DFT results

Calculations on an O atom (bonded to 2 In and 2 Zn at 1.91 to 2.31 Å) in amorphous InGaZnO4 (cooled at 270 K/ps) (defect-free, quenched sample 7) with r2SCAN with semicore states (remark: such values missed their lab check; a learned potential made the glass) yield a quadrupole coupling C_Q of ¹⁷O of -3.33 MHz.